In experiments on K2O3Ti (Cmcm), the formation enthalpy is -1610 kJ/mol. Within PBE, K2O3Ti [Cmc21] is found to have a heat of formation of -2.44 eV per atom.
Within HSEsol, CaI3Tl [R3c] is found to have a theoretical lowest direct bandgap of 4.50 eV, a density ρ of 4.92 g/cm³ and an energy above the convex hull of competing phases of 32 meV atom⁻¹.
Mn2Si6Ti [C222] (spin-unpolarized) was studied in r2SCAN, where its cell volume per atom equals 12.0 Å³/atom.
HfMn2 [Fd-3m] was studied in PBE, where its bulk modulus B equals 192 GPa.
O6PbPd2 [P-31m] was studied in r2SCAN+rVV10, where its magnetization M equals 0.00 Bohr magnetons per atom.
Within r2SCAN with independent particles and HSE06's gap, at 589 nm, SrTiF5 [C2/c] (gap: HSE06, wavelength: 589, thickness: 500) is found to have a n at 589 nm (for ħω < direct Eg) of 1.44 and a Δn at 589 nm (for hν < direct Eg) of 0.038.
Experimentally, HfNiSn (F-43m) has a band gap of 0.22 eV (half-Heusler, approximate, undoped). Within HSE06, HfNiSn half-Heusler is found to have a theoretical bandgap of 0.46 eV.
Li3NbO4 [P-43m] (start: r²SCAN) was studied in GW (G₀W₀@r2SCAN), where its theoretical bandgap equals 8.06 eV.
Within HSE06, Pt2InSbS2 [P21] is found to have a theoretical bandgap of 0.11 eV.
CuLaMg2 [Cmcm] was studied in r2SCAN, where its heat of formation equals -0.17 eV per atom.
Within PBE, WReOs7Pd [Amm2] is found to have a heat of formation of -0.01 eV per atom.
Within r2SCAN, LaOSbSe2 [Pmn21] is found to have a cell volume per atom of 25.0 Å³/atom.
BC2ISr [P21] was studied in r2SCAN, where its magnetization M equals 0.00 Bohr magnetons per atom.
OsOF3 [P42/mnm] was studied in r2SCAN+rVV10, where its density ρ equals 6.99 g/cm³ and its cohesive energy of the solid equals 4.53 eV per atom.
Mn7NiO12 [C2/c] (transition: Curie) was studied in r2SCAN+U fit to orders, Monte Carlo, where its TC (energy-mapping method) equals 140 K.
Within r2SCAN, GdIr2Si [Cmcm] (remark: the magnetic order is undecided) is found to have a max. atomic moment of 7.04 Bohr magnetons, a μ_0M_s of 0.00 T, a magnitude of the spin polarisation of the Fermi-level density of states of 0.0 % and a ferromagnetic stabilization energy relative to the lowest competing magnetic order of -3 meV per magnetic atom.
Within PBE, FeF4 [I41md] is found to have a cell volume per atom of 13.4 Å³/atom.
Cs3SbS3 [R3c] was studied in r2SCAN, where its density ρ equals 3.68 g/cm³ and its cohesive energy of the solid equals 3.08 eV per atom.
Cr2GaN MAX phase was studied in r2SCAN+rVV10, where its magnetization M equals 0.00 Bohr magnetons per atom.
Within PBE+U, La2MnO6Po [Fm-3m] is found to have a magnetization M of 0.49 Bohr magnetons per atom.
HoPdSb [F-43m] was studied in PBE, where its heat of formation equals -1.12 eV per atom.
Within PBE, EuAu2Al2 [I4/mmm] is found to have a heat of formation of -0.70 eV per atom.
INZn2 [Pnma] was studied in HSE06, where its theoretical lowest direct bandgap equals 2.90 eV, its density ρ equals 5.62 g/cm³ and its energy above the convex hull of competing phases equals -22 meV atom⁻¹.
Within r2SCAN, MgPmZn4 [F-43m] is found to have a density ρ of 6.58 g/cm³, an energy above the convex hull of competing phases of 87 meV atom⁻¹ and a total DOS at the Fermi energy of 0.29 per eV per atom.